CH3C(CH)CH3* → CH3C(C)CH3* + H* on Ru(10-11); optB88-vdW//rev-vdW-DF2 (remark: not checked against measurements); reaction energy (each species adsorbed separately) -0.54 eV